DFT results

At the r2SCAN+rVV10 level, the reaction O-H* + SiI4 → O-SiI3* + HI (first ligand exchange) on α-cristobalite SiO2(101) with 4.9 single silanols per nm² (1.63 nm² cell) shows a highest occupied level of the slab relative to the vacuum level before the reaction of -8.31 eV, a vacuum-aligned lowest empty level of the slab before the surface reaction of -1.60 eV and a change in outward dipole moment per cell from the initial surface to the transition state of -0.17 e Å. According to r2SCAN+rVV10, the etch step (*Ge)2GeI2 → the surface without it + GeI2(g) (GeI2 leaving; once the site has reacted with 1 HI) on (2×1)-reconstructed Ge(100) surface with each dimer atom capped by a single H (1.28 nm² surface cell) (remark: its k-points omit Γ, so the gap may be too wide) has a highest occupied level of the slab relative to the vacuum level before reaction of -5.18 eV, a LUMO level of the slab before the etch step (E_vac = 0) of -3.69 eV, an E_HOMO − E_vac of the slab (after the step, any gaseous product desorbed) of -5.07 eV and a bottom of the slab's unoccupied states relative to vacuum at the end of the step, with any evolved gas removed of -4.61 eV. According to r2SCAN+rVV10, the etch step (*C)3Si• + SF6(g) → (*C)3SiF + SF5(g) (the dangling bond taking F from SF6) on 4H-SiC(0001), with one H on each top Si atom (0.98 nm² cell) (remark: on the hexagonally stacked one of this polytype's two terraces) has an E_HOMO − E_vac of the slab (after the step, any gaseous product desorbed) of -6.31 eV, a bottom of the slab's unoccupied states relative to vacuum at the end of the step, with any evolved gas removed of -3.49 eV and a change in perpendicular dipole moment per cell from the starting surface to the end of the step (positive towards the vacuum, any evolved gas removed) of -0.10 e Å. At the r2SCAN+rVV10 level, the reaction Si-H* + SiH3(NMe2) → Si-SiH3* + HNMe2 (ligand exchange on a hydrogen-ended surface) on H/Si(100)-(2×1) with one H at each end of every dimer (1.18 nm² supercell) (remark: its k-points omit Γ, so the gap may be too wide) shows a highest occupied level of the slab relative to the vacuum level before the reaction of -5.25 eV, a vacuum-aligned lowest empty level of the slab before the surface reaction of -3.56 eV and an E_HOMO − E_vac of the slab after the reaction step with any gaseous product removed of -5.27 eV. According to r2SCAN+rVV10, the reaction O-H* + Ga(NMe2)3 → O-Ga(NMe2)2* + HNMe2 (first ligand exchange) on hydroxylated α-Al2O3(0001), with 15.3 bridging OH per nm² (1.37 nm² cell) has a highest occupied level of the slab relative to the vacuum level before the reaction of -5.57 eV, a vacuum-aligned lowest empty level of the slab before the surface reaction of -0.61 eV and a change in outward dipole moment per cell from the initial surface to the transition state of -0.14 e Å. According to r2SCAN+rVV10, the etch step (*N)2(*NH)SiF + HF(g) + HF(g) → (*N)(*NH)SiF2 + *NH + HF(g) (HF breaking the Si-N back bond (to *N), with a second HF as the proton's relay) on F/NH-terminated β-Si3N4(0001) (6.0 F/nm², 6.0 NH/nm²) (1.50 nm² surface cell) (remark: one edge is a state of the slab's back) has a highest occupied level of the slab relative to the vacuum level before reaction of -6.26 eV and a LUMO level of the slab before the etch step (E_vac = 0) of -1.67 eV.